{"formula": "Ge4 Pt3", "sg": "R-3m", "case": "interstitial He (He_i)", "xc": "r2SCAN", "single-atom helium binding energy in the host [eV]": -1.04, "V(host + one He atom) − V(host) [Å^3]": 6.9, "He-induced change in net cell magnetic moment (one atom added) [μ_B]": 0.00}
{"formula": "Ba2 I1 P1", "sg": "R-3m", "xc": "HSE06", "computed direct gap Eg^dir [eV]": 1.98}
{"formula": "CuAl5Se8", "sg": "F-43m", "xc": "r2SCAN", "high-frequency dielectric constant ε∞ (r2SCAN)": 7.39}
{"formula": "Fe2Ni8Ge", "sg": "C2/m", "case": "(100) surface", "xc": "r2SCAN", "surface energy per unit area [J/m²]": 2.13}
{"formula": "Ti8N5", "sg": "C2/m", "xc": "r2SCAN", "incompressibility [GPa]": 205}
{"formula": "Ca2 Ir1 O4", "sg": "P-62m", "xc": "r2SCAN", "density [g/cm^3]": 6.65, "E_hull (compound itself excluded from the hull) [meV per atom]": 44, "atomisation energy per atom [eV/atom]": 5.48, "DOS(EF) [per eV per atom]": 0.18}
{"formula": "(211) Ga1 N5 O14 surface", "sg": "I-4", "xc": "r2SCAN+rVV10", "remark": "perhaps lowered by a distortion", "surface energy per unit area [J/m²]": 0.25}
{"formula": "C16 Co15 Hg1 O48", "sg": "R-3", "xc": "r2SCAN+U", "heat of formation [eV/atom]": -1.49}
{"formula": "HfZr3N", "sg": "Pmn21", "case": "interstitial Cu", "xc": "r2SCAN", "single-atom copper binding energy in the host [eV]": -1.45, "V(host + one Cu atom) − V(host) [Å^3]": 16.6, "Cu-induced change in net cell magnetic moment (one atom added) [μ_B]": 0.00}
{"formula": "Ge1 Sc2 Te4", "sg": "C2/m", "xc": "HSE06", "computed direct gap Eg^dir [eV]": 1.29, "computed band gap in the presence of spin-orbit coupling [eV]": 0.69}
{"formula": "Ge1 Si3 Ti2", "sg": "Pmmn", "case": "interstitial S (S_i)", "xc": "r2SCAN", "remark": "with the framework broken", "single-atom sulfur binding energy in the host [eV]": -3.91}
{"formula": "(211) B4 Ti1 W3 surface", "sg": "Amm2", "case": "slab: large", "xc": "RPBE", "O adsorption energy (RPBE) [eV]": -1.208}